DFT results

bare amorphous Al2O3, reaction Al(acnac)3* + 3 H* (on O) → Al vacancy holding 3 H + Al(acnac)3(g) (acnac = 4-iminopent-2-en-2-olate) at a top Al atom (originally bonded to 3 O), 1.11 nm² cell by rev-vdW-DF2//r2SCAN+rVV10 (remark: not checked against measurements; a state may be metastable; crowded by its periodic images; one patch of a glass that a learned potential made) → desorption energy of the etch product 2.38 eV
(01-12) InF3, reaction In(TMEDA)* + 3 F* → In vacancy + InF3(TMEDA)(g) (TMEDA = tetramethylethylenediamine) at a top In atom (originally bonded to 6 F), in-plane supercell area: 1.17 nm2 by r2SCAN+rVV10 (remark: not checked against measurements) → desorption energy of the etch product 4.79 eV